Computed values

Formula	Space group	Case	Method	Remark	Result
ScF3(100) at its fivefold site	-	reaction Sc* + 3 F* + CH3OH(g) → Sc vacancy + ScF2(OCH3)(g) + HF(g) at a top Sc atom (originally bonded to 5 F), 1.62 nm² cell	HSE06-D3(BJ)//r2SCAN+rVV10	r2SCAN+rVV10 missed its lab check on which materials etch; the vacancy's form may be peculiar to r2SCAN+rVV10	overall reaction energy per atom removed 6.29 eV
HF-adsorbed hydroxylated hexagonal La$_2$O$_3$(0001) (1.7 HF nm⁻², rearranged OH termination)	-	1.20 nm² supercell	r2SCAN+rVV10	a rebuilt layer, which a real surface needn't reach	mean Bader charge before the modification (surface La bonded to 1 F of the added atoms) 2.11 e; mean Bader charge after the modification (surface La bonded to 1 F of the added atoms) 2.15 e; mean length of the intact back bonds to O before the modification (surface La bonded to 1 F of the added atoms) 2.481 Å; mean length of the intact back bonds to O after the modification (surface La bonded to 1 F of the added atoms) 2.504 Å
4H-SiC (0001) surface with all dangling bonds capped by H	-	neutral Ge atom on Si's site, 0.98 nm² supercell	r2SCAN+rVV10	-	Bader charge of the Ge atom (in the top atomic layer) 1.49 e; Bader charge of the Ge atom (in the third atomic layer) 1.56 e; Bader charge of the Ge atom (in the fifth atomic layer) 1.54 e
Al on Ga's site with added F near the interface of amorphous Al2O3 on amorphous InGaZnO4	-	2.2 Å into the amorphous InGaZnO4 from interface 1	hybrid DFT (HSE06)	one site in one model; an unsure charge correction; not checked against measurements	binding energy (positive if bound) relative to a free F atom (Fermi level at the CBM of amorphous InGaZnO4) 3.79 eV
tetragonal AgHf	P4/nmm, #129	r2SCAN lattice parameters and atomic positions	DFT (r2SCAN)	-	ballistic conductance per area (across the (001) plane) 0.425 ×10¹⁵ S/m²; ballistic conductance per area (across the (100) plane) 0.596 ×10¹⁵ S/m²; ballistic conductance per area (across the (110) plane) 0.569 ×10¹⁵ S/m²; ballistic conductance per area (across the (101) plane) 0.572 ×10¹⁵ S/m²; ballistic conductance per area (across the (111) plane) 0.562 ×10¹⁵ S/m²
reaction Al(dmap)(CH3)* → Al(dmap)* + CH3* on Al/Ni-terminated NiAl(110)	-	dmap: 1-dimethylamino-2-propoxide	harmonic transition-state theory on RPBE//rev-vdW-DF2	-	log10 of the forward rate constant in s⁻¹ (200 °C) 3.6; log10 of the forward rate constant in s⁻¹ (300 °C) 5.3; log10 of the forward rate constant in s⁻¹ (400 °C) 6.5; log10 of the backward rate constant in s⁻¹ (300 °C, per site at unit coverages) 10.1
β-Si$_3$N$_4$(0001) slab carrying 6.0 OH and 6.0 NH surface groups per nm²	-	reaction Hacac → acac* + H* (by O-H scission, opening one of the surface's Si-N bonds; Hacac = acetylacetone (enol)), 1.50 nm² surface unit cell, gas-phase pressure of 10 Pa	transition-state theory on r2SCAN+rVV10	this method missed its lab check on sticking probabilities; the product can fall back, so it assumes a further step that takes 1 s; the slab has a lower form; with estimated vibrations	log10 of the net rate per site in s⁻¹, ignoring competing reactions (150 °C) -23.3; log10 of the net rate per site in s⁻¹, ignoring competing reactions (250 °C) -21.6; log10 of the net rate per site in s⁻¹, ignoring competing reactions (350 °C) -20.5; log10 of the net rate per site in s⁻¹, ignoring competing reactions (450 °C) -19.6
symmetric Σ13(320) grain boundary in FCC Al with tilt axis [001]	-	-	LAK + Landauer transport	the same calculation in r2SCAN missed its lab check	specific resistance 0.423 fΩ m²; mean electron reflection probability 36.5 %; Landauer conductance per area 0.8630 ×10¹⁵ S/m²
indium- and yttrium-codoped wurtzite AlN, with 12.5% and 12.5% of cation sites occupied, respectively	-	zero external stress, random alloy modelled by one Al$_{36}$In$_6$Y$_6$N$_{48}$ SQS	DFT (r2SCAN)	not checked against measurements	lattice constant a 3.248 Å; lattice constant c 5.155 Å
6.25 cat.% Y-doped tetragonal HfO$_2$ (P42/nmc) with 1.56% compensating plus 3.12% uncompensated vacancies on the O sites	-	zero external stress, random alloy modelled by one Hf$_{30}$Y$_2$O$_{61}$ SQS	DFT (r2SCAN)	the same calculation in r2SCAN+rVV10 missed its lab check; the tetragonal cell is distorted, and is tetragonal only on average; the cell is held, and may deform if free; functionals disagree widely	mean static permittivity (at fixed strain) 75.5; lowest principal static permittivity (at fixed strain) 20.4; middle principal static permittivity (at fixed strain) 46.3; highest principal static permittivity (at fixed strain) 159.6
TiO$_2$ (structure type: anatase)	-	(001) thin film, 0% in-plane biaxial strain, I41/amd, ideal anatase setting with a ≤ b, single domain, clamped cell, 0 K	DFT (PBEsol)	the same calculation in r2SCAN+rVV10 missed its lab check	permittivity between fields of ±1 MV/cm (normal to the film) 29.6; polarization induced by 1 MV/cm (normal to the film) 2.53 μC/cm²; energy density stored at 1 MV/cm (normal to the film) 1.26 J/cm³
bare Cu(100) surface	-	ordered monolayer of the phosphonic acid C11H25O3P (R-PO(OH)2 → RPO3H* + ½ H2, R = undecyl)	r2SCAN+rVV10 on rev-vdW-DF2 geometries	this kind of calculation missed its lab check; at one density or more, a proton has passed between the heads, so the equation gives their average form	packing density with the lowest energy per molecule (out of 3.94, 4.51 and 5.26) 4.51 molecules/nm²
HfO$_2$ in the polar orthorhombic Pca2_1 structure with Zr replacing 75% of the cations, the dopants filling adjacent (001) cation planes of the polar phase in turn	-	cell and ions relaxed to zero stress, Zr$_{24}$Hf$_8$O$_{64}$ cell, single-domain state, 1 along the long axis, 3 along P measured from the fluorite phase	DFT (PBEsol)	not checked against measurements	elastic constant C44 84 GPa; elastic constant C55 87 GPa; elastic constant C66 125 GPa
cubic Pt	Fm$\bar{3}$m, #225	substrate-free layer, 1.76 nm thick, parallel to the (100) plane, 9-atomic-layer-thick film	DFT (PBEsol)	this method missed its lab check on elements' work functions	work function 5.80 eV
amorphous InGaZnO4 of low density (4.75 g/cm³)	-	O atom (of a hydroxyl; neighbours In at 2.23 Å (which has 5 O), In at 2.26 Å (5 O), Zn at 2.37 Å (4 O); H at 0.966 Å; 0.97 Å from the defect) at interstitial H (charge +1; as a hydroxyl; nearest metals In at 2.7 Å, In at 2.8 Å, Zn at 2.9 Å, In at 3.2 Å and In at 3.6 Å)	LAK with a full core hole on r2SCAN geometries	such values missed their lab check; a learned potential made the glass; includes a lasting rearrangement of the glass	shift of the onset of the O K-edge absorption (relative to the same atom without the defect) 1.92 eV; shift of the centroid of the O K-edge absorption (relative to the same atom without the defect) 0.77 eV
the reaction SiH2I* → SiHI* + H* on Ni/Si-terminated NiSi(111)	-	-	harmonic transition-state theory on optB88-vdW//rev-vdW-DF2	the same calculation in rev-vdW-DF2 missed its lab check on barriers	log10 of the forward rate constant in s⁻¹ (200 °C) 6.8; log10 of the forward rate constant in s⁻¹ (300 °C) 7.9; log10 of the forward rate constant in s⁻¹ (400 °C) 8.6; log10 of the backward rate constant in s⁻¹ (300 °C, per site at unit coverages) 3.8